Computed values

Cr2WMo2O12 (No. 60) by r2SCAN meta-GGA => mean atomic volume 16.0 Å³/atom